Calculated properties

| formula | symmetry | method | mean distance from the Re site to its 10 nearest neighbours [Å] |
|---|---|---|---|
| ReTa2Te3S3 | Cm, No. 8 | r2SCAN+D3(BJ) | 2.815 |